Simulation summary

Mn2Ni3Zn (space group No. 123) by r2SCAN meta-GGA => states at the Fermi level 0.34 per eV per atom
Pt8Zn (space group No. 139) by r2SCAN meta-GGA => electrons per atom (filled shells, Pt 5d) 9.0, band centre from the Fermi level (filled shells, Pt 5d) -3.37 eV, electrons per atom (filled shells, Zn 3d) 10, band centre from the Fermi level (filled shells, Zn 3d) -7.16 eV